Crystal & System & Method & Remark & 0/-1 trap level above the valence band edge of 4H-SiC [eV] \\
\hline
Sb_Si near the interface of SiO$_2$ with the polar (0001) and (000-1) faces of 4H-SiC & in 4H-SiC at a depth of 1.3 Å from its C-face (000-1) interface with SiO$_2$ (no. 2), 4 C in the site's first shell & TASK & one site in one model; a metastable level in HSE06; includes a wider rearrangement of the stack; not converged with the cell's size; the same calculation in HSE06 missed its lab check & 0.59 \\